DFT results

r2SCAN+rVV10 gives trigonal MoSn3S2Se6 (No. 156) a mean atomic volume of 24 Å^3/atom.